Computed values

With r²SCAN+rVV10, we obtain for the reaction TiCl4 → TiCl3* + Cl* (dissociative adsorption) on bare Pd(111) (1.05 nm² cell) (remark: r2SCAN+rVV10's magnetism here may be an artefact) a Bader charge of the reacting Pd atom at the transition state of -0.04 e, a Bader charge of the reacting Ti atom at the transition state of 1.81 e and a Bader charge of the reacting Cl atom at the transition state of -0.50 e.